Calculated properties

At the PBE0-D4//rev-vdW-DF2 level, solid C3H12BN (SMILES [BH3-][NH2+]CCC) (molecular crystal, space group P21/c, Z = 4 in the primitive cell) (remark: the same calculation in rev-vdW-DF2 missed its lab check on differences between like compounds; melting and decomposition are ignored) shows a decadic logarithm of the saturation pressure p_sat in Pa at 25 °C of -0.6, a decadic logarithm of the saturation pressure p_sat in Pa at 75 °C of 1.6, a decadic logarithm of the saturation pressure p_sat in Pa at 125 °C of 3.2, a decadic logarithm of the saturation pressure p_sat in Pa at 175 °C of 4.4 and a T_subl at p_sat = 1 Torr of 363 K. According to PBE0-D4//rev-vdW-DF2, Os3(CO)10ClH(s) (molecular crystal, space group P-1, Z = 2 in the primitive cell) (remark: the same calculation in rev-vdW-DF2 missed its lab check on differences between like compounds; melting and decomposition are ignored; this method overstates metal-organics' vapor pressures, on average over tenfold) has a decadic logarithm of the saturation pressure p_sat in Pa at 0 °C of -2.6, a decadic logarithm of the saturation pressure p_sat in Pa at 25 °C of -0.8, a decadic logarithm of the saturation pressure p_sat in Pa at 50 °C of 0.6, a decadic logarithm of the saturation pressure p_sat in Pa at 100 °C of 3.0 and a T_subl at p_sat = 1 Torr of 354 K. At the r²SCAN-D4//rev-vdW-DF2 level, solid Hf(C6H10NO2)2(OtBu)2 (C6H10NO2 has SMILES CC([O-])=CC(=O)N(C)C) (molecular crystal, space group C2/c, 2 formula units per primitive cell, hypothetical packing copied from the Ti analogue) (remark: the same calculation in rev-vdW-DF2 missed its lab check on differences between like compounds; melting and decomposition are ignored; this method overstates metal-organics' vapor pressures, on average over tenfold; a very soft mode may overstate the entropy and pressure) shows a decadic logarithm of the saturation pressure p_sat in Pa at 25 °C of -2.3, a decadic logarithm of the saturation pressure p_sat in Pa at 75 °C of 1.2, a decadic logarithm of the saturation pressure p_sat in Pa at 125 °C of 3.7, a decadic logarithm of the saturation pressure p_sat in Pa at 175 °C of 5.7 and a T_subl at p_sat = 1 Torr of 365 K. At the PBE0-D4//rev-vdW-DF2 level, solid Fe2(C2H4OSe2)(CO)6 (C2H4OSe2 has SMILES [Se-]COC[Se-]) (molecular crystal, space group P21, 2 formula units per primitive cell, an ordered model of a disordered crystal) (remark: the same calculation in rev-vdW-DF2 missed its lab check on differences between like compounds; melting and decomposition are ignored; this method overstates metal-organics' vapor pressures, on average over tenfold) shows a decadic logarithm of the saturation pressure p_sat in Pa at 25 °C of -0.3, a decadic logarithm of the saturation pressure p_sat in Pa at 75 °C of 2.2, a decadic logarithm of the saturation pressure p_sat in Pa at 125 °C of 4.1 and a T_subl at p_sat = 1 Torr of 346 K. At the rev-vdW-DF2 level, solid Ca(C9H10BN6)2 (C9H10BN6 has SMILES c1cnn([BH-](n2cccn2)n2cccn2)c1) (molecular crystal, SG P21/c, 4 f.u./primitive cell, hypothetical packing modeled on the Sr analog) (remark: this method missed its lab check on differences between like compounds; melting and decomposition are ignored; this method overstates metal-organics' vapor pressures, on average over tenfold; this functional's sublimation energies depend on the pseudopotentials) shows a decadic logarithm of the saturation pressure p_sat in Pa at 25 °C of -6.9, a decadic logarithm of the saturation pressure p_sat in Pa at 125 °C of -0.3, a decadic logarithm of the saturation pressure p_sat in Pa at 175 °C of 1.9, a decadic logarithm of the saturation pressure p_sat in Pa at 225 °C of 3.6 and a T_subl at p_sat = 1 Torr of 455 K. At the r²SCAN+rVV10//rev-vdW-DF2 level, solid C4ClF10Sb (SMILES FC(F)(F)[C](F)(F)[Sb]([Cl])[C](F)(F)C(F)(F)F) (molecular crystal, space group P21/c, Z = 4 in the primitive cell) (remark: the same calculation in rev-vdW-DF2 missed its lab check on differences between like compounds; melting and decomposition are ignored; the crystal's bond lengths may be wrong, to judge by measurements) shows a decadic logarithm of the saturation pressure p_sat in Pa at -50 °C of -3.4, a decadic logarithm of the saturation pressure p_sat in Pa at 0 °C of 0.3, a decadic logarithm of the saturation pressure p_sat in Pa at 25 °C of 1.7, a decadic logarithm of the saturation pressure p_sat in Pa at 50 °C of 2.8 and a T_subl at p_sat = 1 Torr of 307 K. At the r²SCAN+rVV10//rev-vdW-DF2 level, solid Pd(C11H5F6N2)(acac) (C11H5F6N2 has SMILES FC(F)(F)c1cc(C(F)(F)F)c(-c2ccccn2)[n-]1) (molecular crystal, space group P-1, Z = 2 in the primitive cell) (remark: the same calculation in rev-vdW-DF2 missed its lab check on differences between like compounds; melting and decomposition are ignored) shows a decadic logarithm of the saturation pressure p_sat in Pa at 25 °C of -10.5, a decadic logarithm of the saturation pressure p_sat in Pa at 150 °C of -2.1, a decadic logarithm of the saturation pressure p_sat in Pa at 200 °C of -0.1, a decadic logarithm of the saturation pressure p_sat in Pa at 250 °C of 1.6 and a T_subl at p_sat = 1 Torr of 541 K. According to rev-vdW-DF2, solid Co(hfac)2(H2O)2 (molecular crystal, space group C2/c, Z = 2 in the primitive cell) (remark: this method missed its lab check on differences between like compounds; melting and decomposition are ignored; this method overstates metal-organics' vapor pressures, on average over tenfold; the crystal has an imaginary mode; a very soft mode may overstate the entropy and pressure; this functional's sublimation energies depend on the pseudopotentials) has a decadic logarithm of the saturation pressure p_sat in Pa at 25 °C of -6.8, a decadic logarithm of the saturation pressure p_sat in Pa at 125 °C of 0.2, a decadic logarithm of the saturation pressure p_sat in Pa at 175 °C of 2.4, a decadic logarithm of the saturation pressure p_sat in Pa at 225 °C of 4.3 and a T_subl at p_sat = 1 Torr of 440 K.